Computed values

optB88-vdW predicts that Pt3In [C2/m] has a density of states within about 0.4 eV of the Fermi level of 0.625 states/eV per atom. rev-vdW-DF2 predicts that WMoS$_3$Te [#8] has a theoretical smallest direct gap of 1.196 eV. GGA-PBEsol predicts that Ag$_2$SnS$_2$Se [#36] (remark: without LO-TO splitting) has a highest zone-center phonon of 347 cm⁻¹. PET-OMat-S (machine-learned potential) predicts that a neutral vacant N site (Va$_{\mathrm{N}}$) (site 1 of 6) in InAl$_5$N$_6$ [#156] (relative to the pure elements, supercell of 48 atoms) has a formation energy of 4.54 eV.